Relaxed structures from a DFT study of interstitial Cr in B4C (Cm)

They can include metastable forms and reference structures, such as a clean host or a free molecule. Learned potentials proposed many of the starting structures, and made any amorphous part.

A periodic cell (B96C24Cr, charge -2, net moment 2 μB), relaxed in DD-RSH-CAM with forces of up to 0.13 eV/Å left:
121
Lattice="-4.8622 0 8.8409 -8.7521 -5.594 -0.0004 8.7521 -5.594 0.0004" pbc="T T T"
C -2.673 -8.39 0.003
B 4.373 -8.387 0.005
B 4.158 -2.764 0.059
B 0.834 -9.729 0.517
B 0.841 -7.052 0.512
B -3.492 -6.961 0.508
B 5.247 -6.949 0.524
B -3.504 -4.23 0.518
B 0.833 -4.157 0.514
B 5.237 -4.213 0.53
B 0.854 -1.441 0.513
B -1.989 -9.264 1.325
B -1.999 -7.498 1.327
B 2.37 -4.888 1.344
B -2.008 -3.695 1.324
B -2.003 -1.898 1.326
B -0.596 -10.259 1.417
B 2.316 -6.592 1.376
B -0.607 -6.517 1.422
B -6.376 -6.317 1.39
B -0.606 -4.702 1.413
B -6.424 -4.606 1.359
B -4.946 -3.692 1.448
B -0.593 -0.891 1.43
B 3.803 -7.491 1.451
Cr 2.362 -2.839 1.503
B -4.887 -7.102 1.593
B 3.878 -4.169 1.679
B 0.89 -9.728 2.28
B 0.872 -7.05 2.278
B -7.85 -6.956 2.301
B 5.335 -6.951 2.28
B -3.354 -6.899 2.291
B 5.445 -4.29 2.301
B -3.422 -4.223 2.273
B 0.869 -4.217 2.298
B -2.57 -8.387 2.793
B 1.737 -5.657 2.834
B -7.003 -5.525 2.836
B -2.554 -2.796 2.787
B -4.421 -8.393 2.878
B -8.773 -5.567 2.918
B -0.026 -5.624 2.919
B -4.336 -2.793 2.91
C 1.051 -8.389 3.125
C -3.224 -5.562 3.118
C 5.536 -5.618 3.124
B 4.074 -5.345 3.094
C 1.075 -2.785 3.13
B -4.666 -5.804 3.162
B -0.294 -8.386 3.589
B -0.272 -2.815 3.585
C -5.924 -5.599 4.003
C 2.827 -5.584 3.989
C -1.633 -8.39 4.094
C -1.61 -2.796 4.087
B -6.797 -8.39 4.447
C -5.075 -8.386 4.407
C -9.468 -5.578 4.409
B -2.441 -5.576 4.444
C -0.719 -5.606 4.41
B -6.772 -2.793 4.405
C -5.053 -2.793 4.382
B -2.444 -0.02 4.447
B -5.927 -6.933 4.916
B 2.874 -6.921 4.889
B -5.877 -4.255 4.895
B 2.829 -4.257 4.906
B -1.569 -9.751 4.952
B -1.565 -7.029 4.952
B -1.555 -4.159 4.963
B -1.554 -1.432 4.96
B -4.435 -9.296 5.762
B -7.38 -7.471 5.845
B -4.436 -7.49 5.761
B 1.406 -7.473 5.82
B -8.806 -6.481 5.762
B -0.045 -6.504 5.76
B -8.798 -4.683 5.755
B -0.052 -4.708 5.762
B -7.347 -3.707 5.821
B -4.406 -3.695 5.758
B 1.374 -3.714 5.846
B -4.406 -1.897 5.753
B -3.006 -10.282 5.86
B -3.006 -6.498 5.858
B -2.996 -4.68 5.868
B -2.996 -0.907 5.87
B -1.485 -9.763 6.697
B -5.874 -6.963 6.68
B -1.484 -7.016 6.696
B 2.91 -6.964 6.665
B -5.842 -4.218 6.666
B -1.473 -4.157 6.705
B 2.882 -4.227 6.677
B -1.478 -1.431 6.695
B -5.014 -8.392 7.199
B -9.357 -5.588 7.206
B -0.605 -5.595 7.211
B -4.957 -2.794 7.196
B -6.815 -8.393 7.331
B -11.155 -5.59 7.332
B -2.41 -5.6 7.33
B -6.766 -2.795 7.299
C -1.366 -8.389 7.529
C -5.732 -5.591 7.504
C 3.023 -5.596 7.51
C -1.324 -2.786 7.459
B -2.722 -8.39 7.974
B -7.073 -5.588 7.992
B 1.681 -5.603 7.997
B -2.504 -2.845 8.35
C -4.068 -8.392 8.48
C -8.411 -5.579 8.492
C 0.343 -5.593 8.5
C -4.022 -2.792 8.475
B -4.87 -11.175 8.837
C -3.164 -5.654 8.809
B -4.883 -5.601 8.834
C -11.897 -5.543 8.823
C -7.511 -2.79 8.799

A periodic cell (B96C24Cr, charge +1, net moment 3 μB), relaxed in DD-RSH-CAM with forces of up to 0.13 eV/Å left:
121
Lattice="-4.8622 0 8.8409 -8.7521 -5.594 -0.0004 8.7521 -5.594 0.0004" pbc="T T T"
B -4.374 -8.388 0.002
B 0.009 -5.596 0.003
B 0.87 -9.746 0.516
B 0.878 -7.03 0.524
B -3.511 -6.949 0.527
B 5.273 -6.942 0.467
B -3.51 -4.231 0.492
B 0.877 -4.152 0.531
B 5.254 -4.227 0.523
B 0.884 -1.422 0.534
B -1.998 -9.284 1.345
B -1.996 -7.484 1.347
B 3.809 -7.432 1.322
B -6.369 -6.482 1.348
B 2.378 -6.479 1.333
B -6.378 -4.686 1.327
B 2.381 -4.689 1.347
B -1.991 -3.696 1.299
B -1.985 -1.878 1.288
B -0.574 -10.276 1.419
B -4.952 -7.478 1.433
B -0.566 -6.497 1.435
B -0.567 -4.684 1.426
B -4.955 -3.692 1.368
B 3.806 -3.701 1.433
B -0.563 -0.896 1.418
B 5.331 -6.935 2.208
B -3.435 -4.206 2.226
B 0.937 -9.758 2.263
B -3.436 -6.965 2.275
B 0.95 -7.015 2.27
B 0.947 -4.167 2.277
B 5.318 -4.215 2.271
B 0.948 -1.411 2.274
B -2.494 -2.758 2.69
B -4.526 -2.667 2.742
B -2.565 -8.387 2.795
B -6.938 -5.578 2.792
B 1.825 -5.589 2.795
B -4.358 -8.389 2.91
B -8.734 -5.591 2.896
B 0.029 -5.598 2.906
C 1.027 -8.387 3.081
C -3.31 -5.573 3.108
C 5.442 -5.599 3.079
C 1.094 -2.786 3.097
B -0.251 -2.833 3.55
B -0.312 -8.406 3.551
B -4.676 -5.644 3.558
B 4.098 -5.578 3.576
C -1.633 -8.407 4.091
C -5.998 -5.589 4.084
C 2.759 -5.563 4.089
C -1.583 -2.799 4.072
C -5.262 -2.637 4.141
B -6.798 -8.383 4.423
C -5.073 -8.382 4.401
B 1.899 -8.384 4.392
C -9.453 -5.598 4.385
B -2.416 -5.636 4.444
C -0.691 -5.612 4.402
Cr -3.497 -3.459 4.438
B -2.441 -0.014 4.405
B -1.565 -9.771 4.937
B 2.79 -6.933 4.926
B -5.826 -4.201 4.935
B 2.826 -4.217 4.945
B -1.533 -1.423 4.938
B -1.543 -7.062 4.953
B -5.934 -6.947 4.955
B -1.482 -4.207 4.981
B -8.793 -4.709 5.747
B -3.006 -10.294 5.844
B -4.421 -9.291 5.765
B -4.423 -7.495 5.772
B 1.377 -7.495 5.846
B -8.794 -6.502 5.767
B -0.035 -6.52 5.769
B -0.004 -4.721 5.783
B -7.356 -3.72 5.833
B -4.444 -1.95 5.786
B -3.005 -0.93 5.849
B -7.373 -7.487 5.859
B -2.972 -6.546 5.875
B 1.394 -3.705 5.859
B -2.934 -4.785 6.016
B -4.395 -3.863 6.103
B -1.483 -9.783 6.677
B -5.86 -6.974 6.703
B -1.458 -7.046 6.698
B 2.913 -6.974 6.675
B -5.896 -4.242 6.749
B -1.419 -4.2 6.732
B 2.906 -4.221 6.692
B -1.481 -1.438 6.689
B -4.98 -8.392 7.217
B -9.366 -5.603 7.202
B -0.561 -5.62 7.221
B -6.778 -8.397 7.334
B -11.16 -5.605 7.322
B -6.794 -2.8 7.319
B -5.022 -2.803 7.284
B -2.35 -5.636 7.383
C -1.349 -8.416 7.493
C 3.053 -5.601 7.498
C -1.355 -2.812 7.521
C -5.748 -5.626 7.553
B -2.692 -8.404 7.986
B -7.092 -5.623 8.01
B 1.714 -5.582 7.971
B -2.7 -2.789 8.016
C -4.03 -8.385 8.5
C -8.436 -5.596 8.497
C 0.38 -5.577 8.49
C -4.038 -2.78 8.535
C -7.509 -8.384 8.822
B -0.473 -8.389 8.789
B -13.602 -5.592 8.827
C -11.881 -5.59 8.813
C -3.123 -5.591 8.831
C -7.512 -2.79 8.78

A periodic cell (B96C24Cr, charge +1, net moment 5 μB), relaxed in DD-RSH-CAM:
121
Lattice="-4.8622 0 8.8409 -8.7521 -5.594 -0.0004 8.7521 -5.594 0.0004" pbc="T T T"
B 0.869 -9.725 0.509
B 0.871 -7.057 0.508
B 5.256 -6.954 0.519
B -3.438 -6.943 0.494
B -3.494 -4.233 0.517
B 0.821 -4.224 0.486
B 5.316 -4.245 0.494
B 0.824 -1.37 0.486
B -1.962 -9.28 1.332
B -1.962 -7.504 1.329
B 2.374 -6.566 1.349
B -6.322 -6.336 1.322
B 2.431 -4.855 1.319
B -6.377 -4.625 1.347
B -1.996 -3.7 1.34
B -1.996 -1.897 1.338
B -0.564 -10.25 1.42
B 3.82 -7.494 1.427
B -4.819 -7.358 1.414
B -0.565 -6.529 1.421
B -0.595 -4.72 1.421
B 3.934 -3.827 1.415
B -4.933 -3.691 1.428
Cr 2.16 -2.798 1.383
B -0.594 -0.871 1.422
B -3.373 -9.828 2.268
B 0.933 -9.734 2.27
B -3.374 -6.953 2.27
B 0.933 -7.046 2.268
B 5.327 -6.965 2.271
B -7.872 -6.941 2.298
B -3.424 -4.221 2.268
B 0.878 -4.245 2.299
B -2.522 -8.39 2.786
B 1.809 -5.639 2.794
B -6.943 -5.547 2.795
B -2.557 -2.796 2.789
B -4.311 -8.39 2.889
B -8.746 -5.557 2.911
B 0.006 -5.631 2.911
B -4.347 -2.797 2.903
C 1.076 -8.39 3.105
C -3.279 -5.591 3.098
C 5.473 -5.595 3.1
C 1.043 -2.796 3.128
B -0.262 -8.391 3.594
B -4.632 -5.584 3.561
B 4.12 -5.602 3.561
B -0.303 -2.796 3.585
C -1.603 -8.391 4.086
C -5.979 -5.584 4.062
C 2.773 -5.602 4.062
C -1.633 -2.796 4.091
B -6.802 -8.392 4.426
C -5.066 -8.389 4.373
B -11.174 -5.596 4.422
C -9.456 -5.579 4.397
B -2.423 -5.595 4.422
C -0.704 -5.606 4.396
B -6.797 -2.798 4.413
C -5.071 -2.796 4.389
B -1.559 -9.748 4.947
B -1.557 -7.034 4.945
B 2.824 -6.956 4.936
B -5.929 -6.949 4.923
B -5.926 -4.231 4.935
B -1.559 -4.16 4.946
B 2.825 -4.238 4.922
B -1.556 -1.434 4.946
B -4.421 -9.292 5.742
B -4.421 -7.493 5.739
B -2.998 -10.276 5.846
B -7.372 -7.479 5.842
B 1.378 -7.481 5.843
B -8.799 -6.491 5.756
B -2.998 -6.504 5.848
B -0.049 -6.499 5.759
B -8.802 -4.692 5.757
B -0.046 -4.7 5.754
B -7.374 -3.705 5.844
B -4.424 -3.698 5.755
B 1.38 -3.707 5.844
B -4.424 -1.899 5.753
B -2.999 -4.686 5.852
B -2.999 -0.906 5.854
B -1.48 -9.76 6.691
B -5.853 -6.968 6.669
B -1.479 -7.021 6.689
B 2.894 -6.964 6.682
B -5.858 -4.223 6.68
B -1.477 -4.173 6.691
B 2.9 -4.218 6.668
B -1.476 -1.42 6.69
B -4.978 -8.39 7.184
B -9.358 -5.59 7.207
B -0.605 -5.596 7.208
B -4.999 -2.796 7.192
B -6.761 -8.391 7.308
B -11.157 -5.582 7.321
B -2.404 -5.607 7.321
B -6.785 -2.797 7.319
C -1.342 -8.39 7.516
C -5.718 -5.603 7.493
C 3.035 -5.583 7.493
C -1.314 -2.796 7.507
B -2.685 -2.797 7.927
B -2.693 -8.39 7.969
B -7.066 -5.577 7.952
B 1.687 -5.61 7.952
C -4.038 -8.391 8.472
C -8.395 -5.58 8.483
C 0.358 -5.607 8.483
C -4.045 -2.796 8.464
B -4.876 -11.151 8.82
B -9.186 -8.393 8.823
C -7.466 -8.39 8.798
B -4.876 -5.632 8.819
C -3.141 -5.637 8.802
C -11.893 -5.549 8.802
B -9.225 -2.798 8.832
C -7.502 -2.796 8.813

A periodic cell (B96C24Cr, charge -1, net moment 3 μB), relaxed in HSE06 with forces of up to 0.15 eV/Å left:
121
Lattice="-4.8622 0 8.8409 -8.7521 -5.594 -0.0004 8.7521 -5.594 0.0004" pbc="T T T"
B 0.012 -5.602 0.004
B 4.369 -2.8 0.001
B 0.88 -9.751 0.526
B -3.508 -6.96 0.525
B 0.883 -7.031 0.529
B 5.279 -6.949 0.465
B -3.511 -4.234 0.505
B 0.88 -4.155 0.523
B 5.26 -4.233 0.514
B 0.889 -1.42 0.541
B -1.996 -9.293 1.337
B -1.998 -7.494 1.337
B 3.814 -7.44 1.324
B 2.383 -6.482 1.334
B -6.369 -4.691 1.344
B 2.385 -4.693 1.339
B -1.987 -3.697 1.298
B -1.982 -1.885 1.305
B -0.569 -10.28 1.421
B -4.945 -7.485 1.435
B -6.362 -6.487 1.361
B -0.561 -6.503 1.438
B -0.56 -4.687 1.42
B -4.95 -3.685 1.373
B 3.812 -3.707 1.428
B -0.56 -0.896 1.418
B 5.337 -6.944 2.198
B -3.414 -4.235 2.221
B 0.941 -9.767 2.273
B -3.432 -6.969 2.271
B 0.956 -7.016 2.278
B 0.95 -4.168 2.268
B 5.319 -4.219 2.268
B 0.947 -1.412 2.278
B -2.522 -2.776 2.705
B -2.558 -8.392 2.779
B -6.924 -5.59 2.812
B 1.828 -5.584 2.79
B -4.503 -2.643 2.764
B -4.352 -8.385 2.901
B -8.73 -5.594 2.896
B 0.034 -5.594 2.901
C 1.044 -8.39 3.092
C -3.325 -5.625 3.081
C 5.432 -5.604 3.079
C 1.077 -2.794 3.101
B -0.292 -8.408 3.571
B 4.086 -5.622 3.581
B -0.269 -2.804 3.566
B -4.616 -5.256 3.74
C -1.626 -8.405 4.084
C -6.011 -5.603 4.099
C 2.749 -5.541 4.093
C -1.603 -2.786 4.081
C -5.211 -2.537 4.164
B -6.805 -8.38 4.427
C -5.076 -8.379 4.396
B 1.943 -8.396 4.405
C -9.452 -5.59 4.391
B -2.422 -5.627 4.412
C -0.69 -5.61 4.397
Cr -3.581 -3.642 4.364
B -2.445 -0.013 4.407
B -1.569 -9.768 4.939
B -1.552 -7.051 4.95
B -5.93 -6.941 4.933
B 2.796 -6.916 4.925
B 2.818 -4.205 4.944
B -1.54 -1.42 4.935
B -5.86 -4.26 4.967
B -1.512 -4.194 4.964
B -4.417 -2.005 5.725
B -3.011 -10.296 5.846
B -4.428 -9.288 5.758
B -4.424 -7.494 5.761
B 1.385 -7.484 5.849
B -8.796 -6.494 5.764
B -0.033 -6.511 5.762
B -8.8 -4.696 5.756
B -0.024 -4.711 5.769
B -7.364 -3.702 5.836
B -3.01 -0.933 5.844
B -7.369 -7.485 5.857
B -2.967 -6.545 5.878
B 1.387 -3.703 5.862
B -2.976 -4.779 6.047
B -4.401 -3.872 6.109
B -1.492 -9.787 6.679
B -5.86 -6.977 6.694
B -1.451 -7.044 6.694
B 2.92 -6.976 6.67
B -1.433 -4.206 6.717
B 2.904 -4.22 6.69
B -1.488 -1.439 6.682
B -5.912 -4.245 6.751
B -4.979 -8.392 7.209
B -9.372 -5.606 7.202
B -0.563 -5.619 7.211
B -6.776 -8.399 7.327
B -11.167 -5.608 7.318
B -6.791 -2.792 7.317
B -5.016 -2.807 7.271
B -2.343 -5.643 7.376
C -1.346 -8.417 7.491
C 3.066 -5.598 7.501
C -1.367 -2.817 7.517
C -5.753 -5.639 7.563
B 1.718 -5.614 7.947
B -2.688 -8.4 7.984
B -7.093 -5.611 8.013
B -2.728 -2.809 7.97
C -4.027 -8.389 8.501
C -8.44 -5.597 8.497
C 0.386 -5.584 8.479
C -4.045 -2.771 8.541
C -7.51 -8.395 8.813
B -0.467 -8.389 8.791
B -13.595 -5.59 8.832
C -11.875 -5.592 8.824
C -3.119 -5.599 8.83
C -7.5 -2.785 8.786

A periodic cell (B96C24Cr, charge -1, net moment 1 μB), relaxed in DD-RSH-CAM with forces of up to 0.11 eV/Å left:
121
Lattice="-4.8622 0 8.8409 -8.7521 -5.594 -0.0004 8.7521 -5.594 0.0004" pbc="T T T"
B -4.379 -8.381 0.006
B 0.01 -5.597 0.005
B 0.878 -9.75 0.518
B 0.88 -7.03 0.527
B -3.508 -6.943 0.534
B 5.286 -6.941 0.458
B -3.505 -4.227 0.495
B 0.88 -4.152 0.529
B 5.26 -4.222 0.519
B 0.88 -1.423 0.541
B -1.999 -9.278 1.345
B 3.814 -7.436 1.319
B 2.38 -6.482 1.335
B -6.368 -4.69 1.333
B 2.385 -4.689 1.347
B -1.993 -3.685 1.307
B -1.983 -1.882 1.304
B -0.572 -10.27 1.418
B -4.947 -7.471 1.441
B -2.003 -7.477 1.352
B -6.369 -6.486 1.357
B -0.564 -6.496 1.438
B -0.565 -4.679 1.425
B -4.95 -3.68 1.36
B 3.81 -3.696 1.432
B -0.568 -0.893 1.423
B 5.334 -6.922 2.186
B -3.424 -4.23 2.212
B 0.944 -9.76 2.265
B 0.952 -7.016 2.276
B -3.444 -6.937 2.295
B 0.946 -4.166 2.275
B 5.319 -4.205 2.273
B 0.941 -1.412 2.278
B -2.563 -2.755 2.731
B -4.477 -2.64 2.746
B -2.563 -8.376 2.792
B -6.933 -5.59 2.805
B 1.825 -5.586 2.792
B -4.358 -8.373 2.909
B -8.732 -5.585 2.893
B 0.027 -5.592 2.908
C 1.052 -8.388 3.091
C -3.332 -5.578 3.108
C 5.438 -5.589 3.075
C 1.064 -2.791 3.106
B -0.284 -8.405 3.57
B 4.092 -5.609 3.569
B -0.286 -2.806 3.578
B -4.658 -5.292 3.788
C -1.619 -8.404 4.084
C -6.054 -5.626 4.105
C 2.756 -5.552 4.087
C -1.627 -2.789 4.08
C -5.173 -2.573 4.157
Cr -3.637 -3.776 4.324
B -6.809 -8.385 4.427
C -5.078 -8.381 4.4
C -9.455 -5.598 4.383
B -2.416 -5.637 4.424
C -0.69 -5.599 4.403
B -6.806 -2.809 4.404
B -2.443 -0.014 4.403
B -1.566 -9.77 4.933
B -5.942 -6.949 4.943
B 2.809 -6.934 4.905
B 2.818 -4.213 4.943
B -1.547 -1.428 4.936
B -1.534 -7.054 4.951
B -5.873 -4.275 4.961
B -1.544 -4.17 4.987
B -8.795 -4.703 5.745
B -4.396 -2.015 5.706
B -3.01 -10.296 5.842
B -4.428 -9.293 5.76
B -4.422 -7.499 5.765
B 1.401 -7.484 5.838
B -8.798 -6.504 5.762
B -0.019 -6.511 5.768
B -0.023 -4.712 5.772
B -7.358 -3.709 5.834
B -3.009 -0.934 5.842
B -7.372 -7.492 5.865
B -2.955 -6.563 5.881
B 1.385 -3.708 5.861
B -2.953 -4.792 6.036
B -4.378 -3.873 6.093
B -1.485 -9.786 6.673
B -1.443 -7.053 6.69
B -5.859 -6.981 6.7
B -5.91 -4.243 6.749
B -1.421 -4.207 6.731
B 2.903 -4.228 6.69
B -5.806 -1.392 6.653
B -1.487 -1.439 6.685
B -4.98 -8.397 7.213
B -9.369 -5.605 7.199
B -0.555 -5.617 7.213
B -6.779 -8.401 7.336
B -11.165 -5.606 7.319
B -6.776 -2.793 7.318
B -4.999 -2.818 7.266
B -2.349 -5.643 7.376
C -1.333 -8.42 7.485
C 3.07 -5.614 7.487
C -1.359 -2.812 7.523
C -5.748 -5.636 7.558
B 1.721 -5.61 7.943
B -2.677 -8.397 7.976
B -7.09 -5.605 8.009
B -2.718 -2.811 7.982
C -4.019 -8.387 8.496
C -8.437 -5.593 8.492
C 0.393 -5.57 8.482
C -4.04 -2.775 8.541
C -7.51 -8.383 8.823
B -0.462 -8.391 8.783
B -13.605 -5.593 8.829
C -11.882 -5.595 8.818
C -3.12 -5.596 8.83
C -7.497 -2.778 8.779

A periodic cell (B96C24Cr, charge -1, net moment 3 μB), relaxed in DD-RSH-CAM with forces of up to 0.18 eV/Å left:
121
Lattice="-4.8622 0 8.8409 -8.7521 -5.594 -0.0004 8.7521 -5.594 0.0004" pbc="T T T"
B 0.011 -5.603 0.004
B 4.367 -2.801 0.003
B 0.877 -9.749 0.524
B -3.51 -6.958 0.527
B 0.881 -7.033 0.529
B 5.277 -6.947 0.459
B -3.514 -4.235 0.504
B 0.878 -4.155 0.524
B 5.257 -4.236 0.516
B 0.887 -1.419 0.542
B -1.999 -9.294 1.341
B -2.001 -7.494 1.34
B 3.813 -7.437 1.318
B 2.382 -6.484 1.333
B -6.369 -4.688 1.339
B 2.384 -4.695 1.339
B -1.988 -3.696 1.294
B -1.982 -1.882 1.298
B -0.569 -10.276 1.422
B -4.946 -7.484 1.438
B -6.361 -6.484 1.357
B -0.563 -6.505 1.437
B -0.564 -4.688 1.422
B -4.952 -3.685 1.375
B 3.809 -3.708 1.431
B -0.561 -0.894 1.421
B 5.338 -6.941 2.195
B -3.415 -4.232 2.221
B 0.944 -9.761 2.272
B -3.431 -6.964 2.275
B 0.956 -7.02 2.277
B 0.949 -4.168 2.271
B 5.317 -4.219 2.271
B 0.951 -1.41 2.279
B -2.521 -2.774 2.699
B -2.56 -8.391 2.784
B -6.921 -5.586 2.811
B 1.827 -5.587 2.792
B -4.508 -2.633 2.758
B -4.355 -8.383 2.904
B -8.726 -5.589 2.899
B 0.031 -5.599 2.905
C 1.047 -8.388 3.096
C -3.328 -5.621 3.083
C 5.431 -5.605 3.078
C 1.085 -2.793 3.098
B -0.29 -8.408 3.574
B 4.085 -5.622 3.581
B -0.261 -2.803 3.561
B -4.618 -5.253 3.74
C -1.625 -8.405 4.085
C -6.009 -5.606 4.097
C 2.747 -5.536 4.094
C -1.594 -2.785 4.074
C -5.206 -2.53 4.163
B -6.801 -8.378 4.425
C -5.072 -8.38 4.399
C -9.454 -5.595 4.387
B -2.421 -5.624 4.411
C -0.691 -5.606 4.399
Cr -3.571 -3.637 4.357
B -6.802 -2.806 4.404
B -2.447 -0.018 4.404
B -1.57 -9.772 4.935
B -1.552 -7.051 4.947
B -5.928 -6.939 4.933
B 2.794 -6.913 4.919
B 2.819 -4.204 4.945
B -1.542 -1.424 4.935
B -5.856 -4.265 4.969
B -1.51 -4.19 4.969
B -4.425 -2.01 5.728
B -3.013 -10.299 5.843
B -4.427 -9.29 5.763
B -4.422 -7.495 5.764
B 1.385 -7.484 5.847
B -8.797 -6.498 5.764
B -0.031 -6.512 5.759
B -8.798 -4.699 5.75
B -0.021 -4.71 5.773
B -7.364 -3.704 5.837
B -3.014 -0.939 5.843
B -7.368 -7.482 5.856
B -2.97 -6.544 5.874
B 1.388 -3.701 5.861
B -2.975 -4.78 6.057
B -4.399 -3.875 6.115
B -1.491 -9.787 6.675
B -5.859 -6.975 6.695
B -1.45 -7.048 6.691
B -1.432 -4.207 6.722
B 2.903 -4.221 6.693
B -5.831 -1.384 6.668
B -1.488 -1.442 6.682
B -5.911 -4.248 6.752
B -4.982 -8.392 7.212
B -9.372 -5.607 7.201
B -0.562 -5.624 7.212
B -6.78 -8.397 7.33
B -11.167 -5.61 7.319
B -6.79 -2.793 7.321
B -5.015 -2.812 7.278
B -2.341 -5.649 7.379
C -1.345 -8.419 7.488
C 3.068 -5.6 7.498
C -1.366 -2.818 7.519
C -5.754 -5.641 7.566
B 1.721 -5.614 7.945
B -2.687 -8.401 7.982
B -7.095 -5.611 8.015
B -2.728 -2.81 7.972
C -4.026 -8.388 8.498
C -8.443 -5.598 8.496
C 0.389 -5.582 8.475
C -4.044 -2.77 8.546
C -7.511 -8.396 8.814
B -0.47 -8.39 8.789
B -13.598 -5.589 8.831
C -11.879 -5.59 8.82
C -3.12 -5.6 8.827
C -7.504 -2.785 8.781
